Calculated properties

Q: What does DFT (PBEsol) give for ordered Mg0.2Hg0.4Zn0.4Te (R3m, rhombohedral)?
A: The lowest optical phonon at the zone centre (negative if imaginary) is 17.47 cm⁻¹.

Q: What does SevenNet-0 (machine-learned potential) give for the palladium gallium oxide PdGaO2 (R-3m, rhombohedral)?
A: The lowest optical phonon at the zone centre (negative if imaginary) is 94.60 cm⁻¹.

Task: estimate the MACE-MPA-0 (machine-learned potential) result for the hafnium rhodium sulfide Hf3RhS6 (R-3, rhombohedral).
Answer: lowest optical phonon at the zone centre (negative if imaginary) 72.30 cm⁻¹

Task: estimate the DFT (PBEsol) result for Ti3Mo3Ge2Si (P-62m, hexagonal).
Answer: lowest optical phonon at the zone centre (negative if imaginary) 128.6 cm⁻¹

Task: estimate the MACE-MPA-0 (machine-learned potential) result for Ni2As (Fm-3m).
Answer: lowest optical phonon at the zone centre (negative if imaginary) 176.8 cm⁻¹

Task: estimate the PET-MAD-S 1.6 (machine-learned potential) result for the magnesium hafnium platinum antimonide MgHfPt2Sb2 (I-42d, tetragonal).
Answer: lowest optical phonon at the zone centre (negative if imaginary) 66.96 cm⁻¹

Q: What does PET-OMat-S (machine-learned potential) give for Cd4ZnSe5 (R3m)?
A: The lowest optical phonon at the zone centre (negative if imaginary) is 25.76 cm⁻¹.

Q: What does DFT (PBEsol) give for the Cr-Pd compound CrPd4 (I4/m, tetragonal) (remark: not the ground state)?
A: The lowest optical phonon at the zone centre (negative if imaginary) is 126.3 cm⁻¹.

Task: estimate the PET-OMat-S (machine-learned potential) result for Pr2Pt2In (P4/mbm).
Answer: lowest optical phonon at the zone centre (negative if imaginary) 40.01 cm⁻¹

Q: What does SevenNet-0 (machine-learned potential) give for Ba2ThCu2Se5 (C2/m)?
A: The lowest optical phonon at the zone centre (negative if imaginary) is 36.98 cm⁻¹.

Task: estimate the DFT (PBEsol) result for Sr2Zn6Ga3 (P-62m).
Answer: lowest optical phonon at the zone centre (negative if imaginary) 67.26 cm⁻¹

Task: estimate the PET-OMAD-S (machine-learned potential) result for the calcium zinc aluminum silicide CaZn2AlSi (I-4m2, tetragonal).
Answer: lowest optical phonon at the zone centre (negative if imaginary) 92.48 cm⁻¹

Task: estimate the EAM (force field) result for the Pt-Pd-Ni compound PtPdNi2 (R-3m, rhombohedral).
Answer: lowest optical phonon at the zone centre (negative if imaginary) 37.59 cm⁻¹

Q: What does PET-OMat-S+D3(BJ) (machine-learned potential) give for Sb6SeTe8 (C2/m, monoclinic)?
A: The lowest optical phonon at the zone centre (negative if imaginary) is 38.02 cm⁻¹.

Q: What does PET-OMAD-S (machine-learned potential) give for the Ca-Mg-Ag compound CaMg4Ag2 (P4_2/mnm, tetragonal)?
A: The lowest optical phonon at the zone centre (negative if imaginary) is 49.51 cm⁻¹.

Q: What does PET-OMat-S (machine-learned potential) give for PtPd5Cu6 (Cmmm)?
A: The lowest optical phonon at the zone centre (negative if imaginary) is 25.00 cm⁻¹.